Relaxed structures from a DFT study of these cases:
- an N vacancy with added O near the interface of Si3N4 on the polar faces of GaN
- an N vacancy near the interface of Si3N4 on the polar faces of GaN

They can include metastable forms and reference structures, such as a clean host or a free molecule. Learned potentials proposed many of the starting structures, and made any amorphous part.

A periodic cell (Ga75H21N145OSi50, charge -1), relaxed in HSE06:
292
Lattice="11.4786 0 0 -0.4415 11.4701 0 -0.2932 -0.2245 23.9293" pbc="T T T"
H 7.196 10.331 0.024
N 10.165 1.226 0.441
N 0.033 6.622 0.546
N 9.192 4.403 0.678
N 6.133 4.981 0.75
N 6.993 1.969 0.823
N 3.842 2.713 0.839
N 0.764 3.558 0.837
N 2.164 8.86 0.838
N 10.536 9.635 0.789
N 4.314 11.087 0.785
N 1.686 0.433 0.873
N 3.055 5.779 0.886
N 8.303 7.36 0.919
N 5.26 8.08 0.896
N 7.411 10.407 1.008
Ga 8.743 2.5 1.239
Ga 10.132 7.838 1.344
Ga 9.225 10.974 1.308
Ga 0.398 1.679 1.362
Ga 5.691 3.18 1.407
Ga 10.955 4.874 1.41
Ga 7.847 5.562 1.442
Ga 4.754 6.262 1.41
Ga 1.779 7.033 1.368
Ga 0.836 10.183 1.394
Ga 6.528 0.278 1.461
Ga 3.38 0.902 1.453
Ga 2.582 4.083 1.461
Ga 3.914 9.341 1.496
Ga 6.995 8.619 1.553
N 0.341 1.757 3.34
N 8.784 2.522 3.266
N 10.957 4.848 3.334
N 10.092 7.857 3.31
N 9.203 10.95 3.293
N 6.519 0.211 3.411
N 3.466 0.962 3.407
N 5.641 3.278 3.37
N 2.559 4.016 3.407
N 7.862 5.563 3.368
N 4.804 6.332 3.385
N 1.68 7.104 3.353
N 3.896 9.377 3.415
N 0.8 10.134 3.368
N 6.987 8.625 3.459
Ga 1.669 0.466 3.98
Ga 10.073 1.253 3.982
Ga 6.999 2.014 3.957
Ga 3.888 2.751 4.029
Ga 0.791 3.529 3.994
Ga 9.199 4.285 3.976
Ga 6.09 5.047 4.021
Ga 3.011 5.823 3.983
Ga -0.063 6.617 4.016
Ga 8.335 7.347 4.011
Ga 2.109 8.874 4.026
Ga 10.513 9.66 3.971
Ga 7.438 10.439 4.005
Ga 5.213 8.097 4.063
Ga 4.329 11.169 4.061
N 10.061 1.253 5.942
N 6.979 2.011 5.932
N 0.788 3.548 5.947
N 9.192 4.304 5.929
N 10.498 9.671 5.929
N 1.664 0.486 5.954
N 3.878 2.772 5.98
N 6.089 5.059 5.964
N 2.997 5.838 5.952
N -0.083 6.613 5.961
N 8.313 7.367 5.951
N 5.197 8.12 5.998
N 2.107 8.901 5.97
N 7.42 10.435 5.956
N 4.317 11.178 6.003
Ga 6.528 0.233 6.604
Ga 3.426 0.992 6.618
Ga 0.349 1.768 6.598
Ga 8.734 2.524 6.58
Ga 5.648 3.272 6.597
Ga 2.555 4.059 6.606
Ga 10.956 4.824 6.591
Ga 7.858 5.579 6.568
Ga 4.757 6.326 6.616
Ga 1.69 7.12 6.616
Ga 10.074 7.898 6.594
Ga 6.974 8.646 6.582
Ga 3.863 9.395 6.633
Ga 0.782 10.176 6.61
Ga 9.181 10.94 6.591
N 8.717 2.542 8.533
N 5.636 3.271 8.549
N 10.961 4.843 8.541
N 7.844 5.597 8.502
N 10.067 7.926 8.534
N 6.954 8.654 8.525
N 9.158 10.953 8.541
N 6.503 0.226 8.571
N 3.425 1.002 8.568
N 0.339 1.791 8.556
N 2.552 4.071 8.565
N 4.753 6.323 8.562
N 1.69 7.147 8.562
N 3.845 9.389 8.573
N 0.769 10.191 8.569
Ga 9.178 4.345 9.13
Ga 8.297 7.384 9.131
Ga 1.657 0.503 9.219
Ga 10.048 1.268 9.165
Ga 6.957 2.012 9.188
Ga 3.862 2.789 9.219
Ga 0.802 3.568 9.23
Ga 6.094 5.053 9.174
Ga 2.979 5.855 9.242
Ga -0.079 6.652 9.159
Ga 5.188 8.117 9.176
Ga 10.486 9.711 9.235
Ga 7.398 10.423 9.18
Ga 4.273 11.162 9.209
Ga 2.079 8.931 9.287
N 8.301 7.401 11.043
N 1.647 0.553 11.143
N 10.015 1.285 11.102
N 9.181 4.385 11.052
N 6.112 5.006 11.12
N -0.077 6.702 11.079
N 5.195 8.079 11.101
N 6.959 1.986 11.174
N 3.86 2.798 11.174
N 0.803 3.608 11.216
N 2.963 5.883 11.194
N 10.424 9.773 11.205
N 7.36 10.422 11.156
N 4.236 11.105 11.159
N 2.033 8.982 11.254
Ga 6.428 0.191 11.675
Ga 8.751 2.611 11.685
Ga 10.945 4.936 11.663
Ga 7.842 5.648 11.739
Ga 10.052 7.943 11.733
Ga 6.951 8.6 11.727
Ga 3.406 0.994 11.826
Ga 0.31 1.8 11.793
Ga 5.625 3.243 11.781
Ga 4.77 6.285 11.766
Ga 9.069 11.034 11.801
Ga 2.578 4.111 11.942
Ga 1.642 7.182 11.894
Ga 3.846 9.257 11.892
Ga 0.683 10.324 12.005
H 0.145 1.62 13.33
H 3.605 1.045 13.414
N 8.944 2.969 13.534
N 6.049 -0.024 13.614
N 10.832 5.234 13.601
N 8.118 5.782 13.641
N 5.114 6.033 13.631
N 9.993 7.846 13.631
N 6.978 8.286 13.614
N 4.053 8.555 13.745
H 4.912 10.696 13.682
N 2.972 4.261 13.819
N 1.386 7.319 13.811
N 9.008 -0.018 13.914
N 5.576 3.08 13.89
H 0.024 4.572 14.022
H 6.554 3.331 14.073
Si 9.191 4.585 14.089
Si 8.404 7.426 14.16
Si 5.456 7.614 14.209
Si -0.203 6.893 14.293
Si 4.577 4.621 14.376
H 9.311 10.923 14.421
H 0.485 2.645 14.454
Si 0.686 10.756 14.477
Si 5.577 1.373 14.718
Si 8.871 1.715 14.675
Si 2.566 8.318 14.657
O 1.992 9.83 14.654
Si 6.995 11.149 14.682
N 0.582 3.392 15.143
N 7.277 1.351 15.225
N 1.495 0.771 15.348
Si 2.219 3.838 15.292
N 10.799 10.517 15.593
N 9.244 4.286 15.746
N 10.139 1.785 15.839
N 3.388 2.601 15.832
N 5.722 7.602 15.931
N 8.504 7.837 15.869
N 4.689 0.398 15.953
N -0.359 6.76 16.027
N 6.626 10.14 15.955
N 4.702 4.738 16.102
Si -0.076 0.699 16.197
Si 10.656 3.407 16.165
Si 2.946 1.008 16.277
N 2.856 7.942 16.343
H 9.109 5.069 16.371
N 1.989 5.194 16.419
Si 7.066 8.535 16.455
Si 9.863 7.591 16.903
Si 4.505 3.241 16.99
Si 4.446 7.863 16.99
Si 5.304 10.803 16.965
H 6.457 2.042 17.115
Si 3.485 5.348 17.228
Si 0.535 5.716 17.157
Si -0.086 10.166 17.239
N 1.55 10.305 17.341
N -0.384 4.173 17.609
N 4.365 9.5 17.62
N 5.701 2.309 17.742
Si 2.612 9.163 17.721
H 6.861 6.022 17.847
N -0.176 0.278 17.893
N 2.522 1.359 17.902
N 10.466 8.906 17.883
N 9.449 6.425 18.09
N 6.893 0.086 18.191
N 3.507 3.946 18.208
N 4.176 6.599 18.159
N 7.143 8.724 18.168
H 2.137 0.54 18.355
N 0.669 6.687 18.611
H 8.752 2.116 18.712
Si 7.984 5.968 18.796
Si 2.674 2.687 18.94
Si 7.422 10.32 18.886
Si 10.099 3.854 19.046
N 9.684 2.175 19.108
Si 5.934 1.229 19.168
Si 10.411 0.64 19.338
N 8.39 4.395 19.338
Si 10.621 6.484 19.373
N 2.247 8.726 19.449
N 9.035 10.625 19.473
Si 10.198 9.272 19.568
Si 6.547 8.088 19.732
Si 4.329 6.222 19.865
N 5.016 -0.111 19.974
N 1.326 2.989 19.993
Si 1.665 7.194 19.981
N 3.849 2.24 20.102
N 10.962 4.941 20.081
N 5.472 4.851 20.203
N 2.613 5.785 20.316
N 7.549 6.824 20.254
N 9.946 7.763 20.293
N 4.955 7.875 20.32
N 6.684 9.718 20.326
N 6.436 2.436 20.375
Si 7.138 4.015 20.433
N 2.18 0.275 20.528
Si 1.157 4.614 20.627
N 0.035 9.853 20.559
Si 1.774 10.009 20.573
Si 3.807 0.692 20.811
Si 4.927 3.309 20.755
Si 4.823 9.694 20.824
N 11.019 0.898 21.118
Si 1.157 1.552 21.058
H -0.334 10.664 21.067
Si 8.746 7.358 21.451
H 0.192 8.183 21.496
N 0.725 7.317 21.573
N 3.19 9.865 21.702
Si 7.309 10.058 21.918
N 8.404 0.248 22.139
N 7.385 4.275 22.175
N 0.791 4.796 22.336
N 8.246 8.71 22.33
H 7.594 0.796 22.442
N 4.533 3.602 22.409
N 9.573 6.002 22.355
N 5.58 10.126 22.42
N 4.111 0.922 22.485
Si 9.837 1.23 22.471
N 1.69 2.265 22.55
N 10.137 3.005 22.52
H 5.503 6.098 22.55
Si -0.148 6.204 22.647
Si 8.989 4.377 22.828
Si 5.799 4.7 22.92
Si 3.441 2.382 23.045
Si 0.392 3.32 23.042
Si 4.093 10.812 22.962
H 1.929 8.639 23.748
H 10.17 9.39 23.699
H 7.966 7.309 23.839
H 5.004 7.914 23.808
